Calculated properties

orthorhombic Ba3TaP3O [Pnma, no. 62] | r2SCAN+rVV10 | bulk modulus B_0: 46 GPa
monoclinic Sc3GeS2 [C2/m, no. 12] | r2SCAN | formation energy: -1.76 eV per atom
Zn2Si2AsP3 [C2] | HSEsol | static k value: 10.9
orthorhombic Ti3GeC(1 3 0) [Cmcm, no. 63] | r2SCAN | surface formation energy: 1.90 J m⁻²
monoclinic Ag2AsS2 [Pc, no. 7] | a photodiode's simulation (drift-diffusion, with HSE06's gap and AMSET on r2SCAN's bands) | photodetector bandwidth: 2.59 GHz | η × f_3dB: 1.72 GHz | saturation current density J_sat: 854.3 A/cm²
cubic LaAlO3 [Pm-3m, no. 221] | AMSET (on r2SCAN's bands) | photodiode electron mobility μ_n: 39.8 cm²/(V s) | μ_h (photodiode): 9.3 cm²/(V s)
triclinic Cs2Cu2Sb2Se5 [P-1, no. 2] | Boltzmann equation in r2SCAN+rVV10 | mean fractional phonon linewidth at room temperature from r²SCAN Boltzmann transport calculations: 9.28 %
triclinic K2SnSe3 [P-1, no. 2] | r2SCAN+rVV10 | density: 3.68 g/cc | E_compound − E_competing phases: 7 meV atom⁻¹ | E_coh per atom: 3.27 eV per atom; vs measured: density 3.53 g/cm³ (triclinic, single crystal, calculated from X-ray cell)